Computed values

formula	symmetry	observed	method	K0 [GPa]
WP (tungsten phosphide)	P6̄m2	-	GGA-PBEsol	259
ordered ZnSe₀.₅Te₀.₅	R3m	-	GGA-PBE	49
MnFe2Co3Ni6	Pmm2	-	MACE-MPA-0 (machine-learned potential)	184
PbSi2C3	I-4m2	-	LDA	187
ordered Ba₀.₅Ca₀.₅TiO₃	Fm3̄m	-	GGA-PBEsol	184
Li₃Zn	Fm3̄m	-	GGA-PBEsol	25
ordered Hf₀.₂₅Zr₀.₇₅S₂	Pm	-	MACE-MPA-0 (machine-learned potential)	72
Pt	Fm-3m	bulk modulus = 276.4 GPa (300 K, isothermal, reduced from shock-wave data)	r²SCAN	265